When interstitial Be in Be2SeS [I-42d] is calculated with DD-RSH-CAM (remark: further charges may be stable), the (2+/0) defect level above the top of the valence band is 3.16 eV and the (2+/0) defect level below the bottom of the conduction band is 1.05 eV.
We ran r2SCAN+rVV10 with HSE06 band edges on a tellurium antisite on the zinc site in ordered Cd0.875Zn0.125Te [F-43m] and found that its (-/2-) defect level above the top of the valence band is 1.28 eV and its (-/2-) defect level below the bottom of the conduction band is 0.33 eV.
When phosphorus on the sulfur site in niobium trisulfide-I [P-1] (2i position, fractional coordinates 0.04, 0.13, 0.84) is calculated with r2SCAN+rVV10 with HSE06 band edges, the (+/0) defect level above the top of the valence band is 0.54 eV, the (+/0) defect level below the bottom of the conduction band is 0.55 eV, the (0/-) defect level above the top of the valence band is 0.93 eV and the (0/-) defect level below the bottom of the conduction band is 0.16 eV.
When an oxygen antisite on the selenium site in Ag5(PO4)Se [P4/nmm] is calculated with r2SCAN with HSE06 band edges, the (0/-) defect level above the top of the valence band is 1.22 eV and the (0/-) defect level below the bottom of the conduction band is 0.13 eV.
When chlorine on the selenium site in InSiSe3 [P-31m] is calculated with DD-RSH-CAM (remark: further charges may be stable), the (+/0) defect level above the top of the valence band is 1.89 eV and the (+/0) defect level below the bottom of the conduction band is 0.01 eV.
We ran r²SCAN on gallium on the hafnium site adjacent to tungsten on the hafnium site in ordered Hf0.5Zr0.5O2 [Pc] (atomically ordered alloy) (remark: a level of Ga_Hf–W_Hf may be missing) and found that its (2+/+) defect level above the top of the valence band is -0.01 eV, its (+/0) defect level above the top of the valence band is 2.72 eV, its (0/-) defect level above the top of the valence band is 3.13 eV and its (-/2-) defect level above the top of the valence band is 4.08 eV.
We ran r²SCAN on sulfur on the carbon site in 4H-silicon carbide and found that its (2+/+) defect level above the top of the valence band is 2.08 eV and its (+/0) defect level above the top of the valence band is 2.35 eV. When SiC (4H, P63mc) is measured, the defect level below the conduction band is 275 meV (for S, donor, hexagonal site (assignment uncertain), Hall effect).
When zinc on the magnesium site in rubidium magnesium hydride (Rb4Mg3H10) [Cmce] (Wyckoff position 4a (0, 0, 0)) is calculated with r2SCAN with HSE06 band edges, the (2+/0) defect level above the top of the valence band is 1.74 eV and the (2+/0) defect level below the bottom of the conduction band is 2.73 eV.